{"formula": "InGaAl2N4", "sg": "Cm", "xc": "HSE06@PBE", "computed direct gap E_g,dir [eV]": 2.928}
{"formula": "Ca1 Mg2 Sb2", "sg": "P-3m1, No. 164", "case": "+2.4% strain along the [1-100] axis, no transverse cell relaxation", "xc": "PBE+D3", "computed direct gap E_g,dir [eV]": 1.115}
{"formula": "Bi2 Se1 Te2", "case": "2D form, using the Bi2Te2S cell parameters", "xc": "HSE06@PBE", "computed direct gap E_g,dir [eV]": 1.827}
{"formula": "ordered Mg0.5Zn0.5WO4", "sg": "P2, No. 3", "case": "ε_[001] = -1.2%, uniaxial", "xc": "HSE06@PBE", "computed direct gap E_g,dir [eV]": 5.017}
{"formula": "ordered Ge0.5Si2.5N4", "sg": "Pm, No. 6", "case": "(010) in-plane biaxial strain of -2.4%, no out-of-plane cell relaxation", "xc": "GFN1-xTB (tight binding)", "computed direct gap E_g,dir [eV]": 4.804}
{"formula": "Hf3 N8 Si3", "sg": "P-6, No. 174", "xc": "GGA-PBEsol", "computed direct gap E_g,dir [eV]": 2.233}
{"formula": "Ge2 N4 Sn1", "sg": "P2_1/m, No. 11", "xc": "PBE0@PBE", "computed direct gap E_g,dir [eV]": 3.251}
{"formula": "GaTaC2", "sg": "P63mc", "case": "on the lattice of GaVC2", "xc": "PBE0", "computed direct gap E_g,dir [eV]": 2.506}